Calculated properties

| Formula | Case | Theory | Remark | Result |
|---|---|---|---|---|
| self-supporting (010)-cut sheet of orthorhombic HfO₂ (polar space group Pmn2_1, No. 31) made up of 2 layers of cations | hkl relative to a 3.4 Å × 5.1 Å × 3.8 Å cell, unpassivated | PBEsol on r²SCAN+rVV10 geometries | not checked against measurements | surface energy (mean of both faces) 0.9 J/m²; energy relative to the bulk monoclinic (P21/c) phase 811.2 meV per cation; energy of the crystal that it was cut from relative to the bulk monoclinic (P21/c) phase 115.1 meV per cation; magnitude of the difference between its faces' vacuum levels 0.00 eV |
| vacuum-separated ZrO₂ (111) slab containing 4 cation layers and constructed from the monoclinic structure (space group P21/c) | bare surfaces | r²SCAN on r²SCAN+rVV10 geometries | not checked against measurements | surface energy (mean of both faces) 1.3 J/m²; energy relative to the bulk monoclinic (P21/c) phase 517.6 meV per cation; magnitude of the difference between its faces' vacuum levels 0.00 eV |
| vacuum-separated Hf₀.₅Zr₀.₅O₂ (110) slab containing 8 cation layers and constructed from the monoclinic structure (space group P21/c) | Hf/Zr alternating plane by plane, lateral cell relaxed, areas of the unrelaxed cut, unpassivated | PBEsol on r²SCAN+rVV10 geometries | not checked against measurements | surface energy (mean of both faces) 1.4 J/m²; energy relative to the bulk monoclinic (P21/c) phase 423.1 meV per cation; energy of the crystal that it was cut from relative to the bulk monoclinic (P21/c) phase 0.1 meV per cation; magnitude of the difference between its faces' vacuum levels 0.01 eV |